DFT results

Q: What does strained cells' levels (r2SCAN, without spin-orbit coupling) give for CaCl4Sn [C2/m, monoclinic]?
A: The CBM deformation potential E_def is 2.0 eV.

Task: estimate the strained cells' levels (r2SCAN, without spin-orbit coupling) result for Ni3Sb4Zr3 [I-43d, cubic].
Answer: CBM deformation potential E_def 0.7 eV

Task: estimate the strained cells' levels (r2SCAN, without spin-orbit coupling) result for ordered Mg0.75Cd0.25O [Pmn21, orthorhombic].
Answer: CBM deformation potential E_def 1.7 eV

Task: estimate the strained cells' levels (r2SCAN, without spin-orbit coupling) result for GeSe2Sr [P21/c, monoclinic] (temperature: 600, bands: hse06, carriers: electrons, doping: 19).
Answer: CBM deformation potential E_def 2.5 eV

Task: estimate the strained cells' levels (r2SCAN, without spin-orbit coupling) result for OSb2Se2 [C2/m, monoclinic].
Answer: CBM deformation potential E_def 3.1 eV

Task: estimate the strained cells' levels (r2SCAN, without spin-orbit coupling) result for S2Sb [C2/m, monoclinic].
Answer: CBM deformation potential E_def 3.2 eV

Q: What does strained cells' levels (r2SCAN, without spin-orbit coupling) give for Bi2ClS4Sc [C2/m, monoclinic]?
A: The CBM deformation potential E_def is 1.8 eV.

Q: What does strained cells' levels (r2SCAN, without spin-orbit coupling) give for ordered Hg0.25Zn0.75S [Pmn21, orthorhombic]?
A: The CBM deformation potential E_def is 5.6 eV.

Task: estimate the strained cells' levels (r2SCAN, without spin-orbit coupling) result for BeCu2Se4Sn [I-4, tetragonal].
Answer: CBM deformation potential E_def 4.5 eV

Q: What does strained cells' levels (r2SCAN, without spin-orbit coupling) give for MgSe3Zn2 [Cmc21, orthorhombic] (temperature: 600, bands: hse06, carriers: electrons, doping: 19)?
A: The CBM deformation potential E_def is 5.5 eV.

Task: estimate the strained cells' levels (r2SCAN, without spin-orbit coupling) result for K2Se3Sn [P-1, triclinic].
Answer: CBM deformation potential E_def 0.9 eV

Task: estimate the strained cells' levels (r2SCAN, without spin-orbit coupling) result for InGeO3 [P-31m].
Answer: CBM deformation potential E_def 8.3 eV

Q: What does strained cells' levels (r2SCAN, without spin-orbit coupling) give for BaGe3O9Sn [P-6c2, hexagonal]?
A: The CBM deformation potential E_def is 4.6 eV.

Q: What does strained cells' levels (r2SCAN, without spin-orbit coupling) give for GaLaTe2 [P21/m, monoclinic]?
A: The CBM deformation potential E_def is 2.1 eV.

Q: What does strained cells' levels (r2SCAN, without spin-orbit coupling) give for Ba4In6O13 [Iba2, orthorhombic]?
A: The CBM deformation potential E_def is 2.7 eV.

Q: What does strained cells' levels (r2SCAN, without spin-orbit coupling) give for O6Sc2U [P42/mnm, tetragonal]?
A: The CBM deformation potential E_def is 0.8 eV.

Q: What does strained cells' levels (r2SCAN, without spin-orbit coupling) give for Zn2HfO4 [C2/m]?
A: The CBM deformation potential E_def is 3.6 eV.

Q: What does strained cells' levels (r2SCAN, without spin-orbit coupling) give for cinnabar-type mercuric selenide?
A: The CBM deformation potential E_def is 1.7 eV.

Q: What does strained cells' levels (r2SCAN, without spin-orbit coupling) give for Bi2OSe2 [C2/m]?
A: The CBM deformation potential E_def is 2.4 eV.

Q: What does strained cells' levels (r2SCAN, without spin-orbit coupling) give for Ga4Sb2SnTe [I-4, tetragonal] (temperature: 600, bands: hse06, carriers: electrons, doping: 19)?
A: The CBM deformation potential E_def is 5.2 eV.

Task: estimate the strained cells' levels (r2SCAN, without spin-orbit coupling) result for AlCuTe4Zn2 [I-42m, tetragonal].
Answer: CBM deformation potential E_def 6.4 eV

Task: estimate the strained cells' levels (r2SCAN, without spin-orbit coupling) result for Ga4Sb2SeSn [I-42m, tetragonal].
Answer: CBM deformation potential E_def 6.5 eV

Q: What does strained cells' levels (r2SCAN, without spin-orbit coupling) give for Ba3Hf2O7 [I4/mmm, tetragonal]?
A: The CBM deformation potential E_def is 2.5 eV.

Q: What does strained cells' levels (r2SCAN, without spin-orbit coupling) give for K2PbIn2O6 [C2/m]?
A: The CBM deformation potential E_def is 3.2 eV.

Task: estimate the strained cells' levels (r2SCAN, without spin-orbit coupling) result for chalcopyrite ZnGeP2 [I-42d].
Answer: CBM deformation potential E_def 2.8 eV

Q: What does strained cells' levels (r2SCAN, without spin-orbit coupling) give for La6MoO12 [R-3, rhombohedral]?
A: The CBM deformation potential E_def is 1.8 eV.

Q: What does strained cells' levels (r2SCAN, without spin-orbit coupling) give for AlCOSc [P63mc, hexagonal] (temperature: 300, bands: hse06, carriers: electrons, doping: 19)?
A: The CBM deformation potential E_def is 2.2 eV.

Task: estimate the strained cells' levels (r2SCAN, without spin-orbit coupling) result for InSb3Se6 [P21/m].
Answer: CBM deformation potential E_def 2.9 eV

Task: estimate the strained cells' levels (r2SCAN, without spin-orbit coupling) result for Al2GeN4Zn [I-42m, tetragonal].
Answer: CBM deformation potential E_def 6.0 eV

Task: estimate the strained cells' levels (r2SCAN, without spin-orbit coupling) result for AlCuMg2Se4 [I-42m, tetragonal].
Answer: CBM deformation potential E_def 4.3 eV

Q: What does strained cells' levels (r2SCAN, without spin-orbit coupling) give for Ag2GeIn2S6 [Cc, monoclinic]?
A: The CBM deformation potential E_def is 1.2 eV.

Q: What does strained cells' levels (r2SCAN, without spin-orbit coupling) give for ordered Mg0.5Cd0.5Te [P-4m2, tetragonal]?
A: The CBM deformation potential E_def is 3.9 eV.